Simulation summary

Compound & Symmetry & System & Functional & Remark & Result \\
\hline
Si2N2O & Cmc21 & B on Si's site next to C on N's site, in its lowest form at each charge & DD-r2SCAN & the supercell may bias an open shell's anisotropy; not checked against measurements & lowest eigenvalue of the elastic dipole tensor in charge state -1, with the Fermi level at the VBM (positive for lattice expansion) -3.2 eV; intermediate principal double-force moment of the defect (elastic dipole, positive = expansive), charge -1, Fermi level at the top of the valence band -1.3 eV; highest principal component of the elastic dipole tensor, P_max (charge state -1, Fermi level at the valence band maximum, positive for expansion of the host) 0.9 eV \\
GaN & - & (B(Ga) + Cd(Ga)) complex, lowest-energy configuration for each charge state & HSE06 & not checked against measurements & lowest eigenvalue of the elastic dipole tensor in charge state -1, with the Fermi level at the VBM (positive for lattice expansion) -8.6 eV; intermediate principal double-force moment of the defect (elastic dipole, positive = expansive), charge -1, Fermi level at the top of the valence band -5.4 eV; highest principal component of the elastic dipole tensor, P_max (charge state -1, Fermi level at the valence band maximum, positive for expansion of the host) -5.0 eV \\
4H-SiC & P63mc & Mg on Si's site next to N on C's site, in its lowest form at each charge & r2SCAN & not checked against measurements & minimum principal component of the elastic dipole tensor for q = 0 (positive = expansive) 1.0 eV; intermediate eigenvalue of the elastic dipole tensor in charge state 0 (positive for lattice expansion) 6.1 eV; maximum eigenvalue of the elastic dipole tensor P_ij for q = 0 (positive = expansive) 10.6 eV \\
α-Al2O3 & R-3c & La on Al's site next to interstitial Cu, in its lowest form at each charge & HSE06 & not checked against measurements & lowest eigenvalue of the elastic dipole tensor in charge state +1, with the Fermi level at the VBM (positive for lattice expansion) 44.8 eV; intermediate principal double-force moment of the defect (elastic dipole, positive = expansive), charge +1, Fermi level at the top of the valence band 46.1 eV; highest principal component of the elastic dipole tensor, P_max (charge state +1, Fermi level at the valence band maximum, positive for expansion of the host) 46.1 eV \\